Calculated properties

According to r2SCAN+rVV10, monoclinic P21/c HfO₂ co-doped with Sc (6.25%) and Mo (3.12%) on the cation sublattice (stress-free, Hf₂₉Sc₂MoO₆₄ SQS supercell, one configuration) has a mean Born effective charge on Sc atoms of 3.96 e, a mean Born effective charge on Hf atoms of 5.17 e, a mean Born effective charge on Mo atoms of 6.24 e and a mean Born effective charge on O atoms of -2.56 e.